Simulation summary

Crystal; Space group; System; Functional; Remark; Defect formation enthalpy ΔH_f [eV]
ordered Hf0.25Zr0.5Ti0.25N; P2/m, No. 10; neutral nitrogen monovacancy (next to 1 Hf, 2 Ti and 3 Zr), 32-atom cell, from the pure elements; PET-MAD-S 1.6 (machine-learned potential); -; 2.95
ordered Ga0.5Al0.5N; R3m, No. 160; neutral nitrogen monovacancy (next to 3 Al and 1 Ga), 28-atom cell, from the pure elements; BLYP; doubtful: it includes the strain energy of another functional's geometry; 5.36
Li2CdPd; Fm-3m; neutral Pd-on-Cd antisite, 32-atom cell, from the pure elements; PW91; doubtful: it includes the strain energy of another functional's geometry; -0.34
Zn2TiO4; P4322, No. 95; neutral interstitial hydrogen atom, 28-atom cell, from the pure elements; PET-OMat-S (machine-learned potential); -; 0.79